Computed values

At the r2SCAN meta-GGA level, the 99Ru Mössbauer parameters of Ru2FeMn (space group P4/mmm) shows a Ru isomer shift δ (vs. Ru metal) of -0.13 mm/s and an electric quadrupole interaction parameter eQV_zz for ruthenium of 0.08 mm/s.